Computed values

Within rev-vdW-DF2, monoclinic ordered W<sub>0.5</sub>Mo<sub>0.5</sub>STe in Cm, #8 (-0.75% (100) biaxial strain) is found to have a cell volume per atom of 22.1 Å^3/atom.

MgCdSnGeO6 in R3 (-1.5% biaxial strain in the (0001) plane) was studied in optB88-vdW, where its electron effective mass equals 0.25 m_e.

Within PET-OMat-S (machine-learned potential), CuMnO2 in P-1 (+2.4% biaxial strain in the (100) plane, other dimensions held) is found to have an energy relative to the unstrained structure of 13.49 meV/atom and an average in-plane stress (tensile positive) of 7.038 GPa.

monoclinic ordered GaTe<sub>0.5</sub>Se<sub>0.5</sub> in Cm, #8 was studied in PBE+D3(BJ), where its electron effective mass equals 0.10 m_e.

orthorhombic ZrFeH<sub>2</sub> in Cmcm, #63 was studied in DFT (PBE), where its net magnetization equals 0.00 μB per atom.

Within DFT (PBEsol), a two-dimensional structure of zirconium disulfide is found to have an ionisation energy of 6.37 eV.

orthorhombic TiVSi<sub>2</sub> in Pmm2, #25 (+1.2% (010) biaxial strain) was studied in DFT (PBE), where its density of electronic states g(E) within roughly 0.4 eV on either side of the Fermi level equals 0.711 states/eV per atom, its energy relative to the unstrained structure equals 1.709 meV/atom and its average in-plane stress (tensile positive) equals 1.821 GPa.

Within DFT (PBE), hexagonal ordered Ta<sub>0.5</sub>Nb<sub>0.5</sub>N in P-6, #174 is found to have a ρ of 10.88 g/cm³, a mean distance to the closest neighbouring atom of 2.096 angstrom, a lattice parameter a of 5.232 angstrom, a unit-cell parameter c of 5.830 angstrom and an average distance from the Nb site to its first coordination shell of 2.120 angstrom.

NiAs-type nickel antimonide was studied in DFT (PBE), where its density of electronic states g(E) within roughly 0.2 eV on either side of the Fermi level equals 0.543 states/eV per atom.

orthorhombic ordered Ga<sub>0.75</sub>Al<sub>0.25</sub>P in Amm2, #38 (+2% (001) biaxial strain) was studied in r2SCAN+D3(BJ), where its computed E<sub>g</sub> (direct) equals 1.754 eV.

zincblende indium phosphide (uniaxially strained by -1.5% along [110], zero transverse strain) was studied in DFT (PBE), where its softest optical mode frequency at q = 0 (negative if unstable) equals 294.4 cm-1.

Within DFT (PBEsol), monoclinic TiGeSiO<sub>6</sub> in P2, #3 (under uniaxial strain of -2% in the [010] direction) is found to have an electron effective mass of 2.82 m_e.

hexagonal Cr<sub>3</sub>Pt in P6<sub>3</sub>/mmc, #194 was studied in DFT (PBEsol), where its E<sub>form</sub> equals -0.01 eV per atom.

Within GFN1-xTB (tight binding), rhombohedral ordered AlP<sub>0.8</sub>As<sub>0.2</sub> in R3m, #160 (remark: without LO-TO splitting) is found to have an ω<sub>max</sub>(Γ) of 428 cm-1.

Within GFN1-xTB (tight binding), trigonal Si<sub>7</sub>C in P3m1, #156 (under uniaxial strain of +1.6% in the [11-20] direction) is found to have a computed VBM–CBM gap of 0.00 eV.

Within DFT (PBEsol), trigonal ordered CrW<sub>0.5</sub>Mo<sub>0.5</sub>N<sub>2</sub> in P3m1, #156 is found to have a density of electronic states g(E) within roughly 0.2 eV on either side of the Fermi level of 0.570 states/eV per atom.

Within DFT (PBE), tetragonal ZrSnTe<sub>4</sub> in P-4m2, #115 (remark: doubtful: it includes the strain energy of another functional's geometry) is found to have an E<sub>form</sub> of -0.31 eV per atom.

monoclinic ordered Hg<sub>0.5</sub>Zn<sub>0.5</sub>Se<sub>0.25</sub>Te<sub>0.75</sub> in Pm, #6 (-1% (001) biaxial strain) was studied in PET-OMAD-S (machine-learned potential), where its energy relative to the unstrained structure equals 1.493 meV/atom and its average in-plane stress (tensile positive) equals -0.825 GPa.

dhcp aluminum in P6<sub>3</sub>/mmc, #194 was studied in DFT (PBEsol), where its softest optical mode frequency at q = 0 (negative if unstable) equals 84.58 cm-1.

Within DFT (PBE), cubic PtBiTe in P2<sub>1</sub>3, #198 (-0.5% (001) biaxial strain) is found to have a cell volume per atom of 25.7 Å^3/atom.

Within DFT-LDA, trigonal ordered Ga<sub>0.5</sub>Al<sub>0.5</sub>As in P3m1, #156 is found to have a computed E<sub>g</sub> (direct) of 0.746 eV.

Within DFT (PBE), chalcopyrite zinc germanium arsenide (under uniaxial strain of -3% in the [001] direction) is found to have a lattice parameter a of 5.812 angstrom, a unit-cell parameter c of 11.03 angstrom, a ρ of 5.133 g/cm³, a mean distance to the closest neighbouring atom of 2.473 angstrom, a shortest As–X distance (X in the first shell) of 2.471 angstrom and a longest center-to-vertex distance in the As coordination polyhedron of 2.478 angstrom. Experimentally, unstrained ZnGeAs2 (chalcopyrite, I-42d) has a = 5.672, c = 11.153 Å (298 K) and a density of 5.32 g/cm³.

Within DFT-LDA, trigonal ordered Ga<sub>0.5</sub>Al<sub>1.5</sub>BP<sub>3</sub> in P31m, #157 (with the lattice vectors of GaB<sub>2</sub>Al<sub>3</sub>As<sub>6</sub>) is found to have a computed E<sub>g</sub> (direct) of 0.891 eV.

rutile-type CaBr2 in P42/mnm (+1% uniaxial strain along [110]) was studied in HSE06@PBE, where its computed E<sub>g</sub> (direct) equals 5.790 eV.